Simulation summary

formula & system & theory & remark & result \\
\hline
(101)-oriented α-cristobalite SiO2 with 4.9 × 10¹⁴ single ≡Si-OH groups per cm² & ordered monolayer of the aminosilane C12H29NSi (O-H* + R-SiMe2(NMe2) → O-SiMe2R* + HNMe2, R = octyl), surface density 2.45 molecules per nm², 2 in each cell & BEEF-vdW on rev-vdW-DF2 geometries & not checked against measurements & energy change per molecule on reaction of the gas with the uncoated surface (negative if energy is released) -1.32 eV \\
amorphous HfO2 with 6.7 OH per nm² & reaction [C2H3O2]* + Ru(tmm)(CO)3 → [C2H3O2]Ru(tmm)(CO)2* + CO (Ru(tmm)(CO)3 = tricarbonyl(trimethylenemethane)ruthenium) at a full inhibitor layer of acetic acid (bound by AcOH + OH* → C2H3O2* + H2O; 6.7 per nm²), less one molecule per cell,, 1.19 nm² cell, gas at 10 Pa & transition-state theory on optB88-vdW//r2SCAN+rVV10 & not checked against measurements; one patch of a glass that a learned potential made; with estimated vibrations & Arrhenius desorption energy E_des of the gaseous product, T = 250 °C 0.22 eV; common logarithm of k_des in s⁻¹ for the volatile product at 250 °C 11.8 \\
dissociative attachment of a free electron to AlHF (gas phase, products AlH⁻ and F) & - & r2SCAN-D4//ωB97X-D3(BJ) & not checked against measurements & thermodynamic threshold energy at 0 K 5.13 eV \\
AlMe3 adsorbed on amorphous Si3N4 with 4.3 NH2 and 4.3 NH per nm² & not dissociated, surface concentration 0.86E14 cm-2 & HSE06-D3//r2SCAN+rVV10 & not checked against measurements; one small patch, and a learned potential made the glass; the surface is metastable, as it has a lower form & ΔE_ads relative to ½ Al2(CH3)6(g) -1.26 eV \\